At the PET-OMAD-S (machine-learned potential) level, NbVRe2B4 (Amm2) shows an average volume per atom of 9.9 Å³ per atom.
At the r2SCAN meta-GGA level, HfFeZn2Ag2 (Imm2) (1 + 1 superlattice) shows an average volume per atom of 16.1 Å³ per atom.
According to GGA-PBEsol, Pt4CoNi (P4/nmm) has an average volume per atom of 13.6 Å³ per atom.
At the GGA-PBEsol level, Nb2IrPtSi2 (P21/c) (2 + 2 superlattice) shows a Debye temperature from elastic wave velocities of 429.0 K.
At the r2SCAN meta-GGA level, TmPtSb (F-43m) shows a magnetic moment of 0.59 μB per atom.
According to r2SCAN meta-GGA, Al3BiTe2 (I4/mmm) has a near-Fermi-level density of states (DOS, window half-width ≈ 0.4 eV) of 0.307 states/eV per atom.
According to r2SCAN meta-GGA, Pd4Ag2ZnHg (Pmma) (2 + 2 superlattice) has a near-Fermi-level density of states (DOS, window half-width ≈ 0.4 eV) of 0.247 states/eV per atom.
According to r2SCAN+D3(BJ), an isolated sheet of Ni2AsSe2 (two layers, parallel, Se over As) has a lattice constant a of 3.566 Å, an average nearest-neighbour interatomic distance of 2.372 Å, a thickness between the outermost atoms of 12.55 Å and a vertical separation of the two layer centers of 7.712 Å.
At the HSE12s+SOC level, ordered Cd0.5Hg0.5Se (R-3m) shows a calculated VBM–CBM gap of 0.00 eV.
At the r2SCAN meta-GGA level, Sn3Te (P4/mmm) shows a formation energy per atom of -0.03 eV/atom.
At the GGA-PBEsol level, Cr2Ru2Fe2InGa (P-4m2) (1 + 1 superlattice) shows a near-Fermi-level density of states (DOS, window half-width ≈ 0.4 eV) of 1.002 states/eV per atom, a spin polarization ratio near the Fermi energy of 69.09 % and a maximum local spin moment of 1.787 Bohr magnetons.
At the HSE06 hybrid DFT level, Cr4AsP (P4/nmm) (2 + 2 superlattice) (remark: not the ground state) shows a calculated VBM–CBM gap of 0.00 eV.